Cs3Hg2PdF9 (P-3m1) by r2SCAN meta-GGA → conduction-band effective mass parallel to the ab plane 0.45 m0, effective electron mass in the c direction 0.55 m0
RbKGeBr4 (No. 107) by r2SCAN+rVV10 → conduction-band effective mass parallel to the ab plane 0.16 m0, effective electron mass in the c direction 9.0 m0
RuOF2 (Pca21) by r2SCAN+rVV10 → effective electron mass in the c direction 1.8 m0, me*[100] 5.3 m0
Tl2HgSnS4 (No. 121) by r2SCAN+rVV10 → conduction-band effective mass parallel to the ab plane 0.67 m0, effective electron mass in the c direction 0.45 m0
KLaMgS3 (No. 62) by r2SCAN+rVV10 → electron effective mass along b 1.6 m0, me*[100] 3.4 m0, effective electron mass in the c direction 3.6 m0
Sm4Si2O7S3 (I41/amd) by r2SCAN meta-GGA → conduction-band effective mass parallel to the ab plane 2.9 m0, effective electron mass in the c direction 1.1 m0
LiHCl2 (No. 8) by r2SCAN+rVV10 → electron m* at 2° relative to the c axis 0.32 m0, electron effective mass along b 0.67 m0, electron eff. mass (2° off the (100) normal) 0.70 m0
BaSr2MgSe4 (Cmcm) by r2SCAN+rVV10 → me*[100] 0.29 m0, electron effective mass along b 0.52 m0, effective electron mass in the c direction 0.72 m0